First-principles data

1. AlLa2Te in Cmcm, on the lattice of La2InTe: PET-MAD-S 1.6 (machine-learned potential) minimum optical phonon frequency ω_min at the Γ point (imaginary modes negative) 35.75 cm⁻¹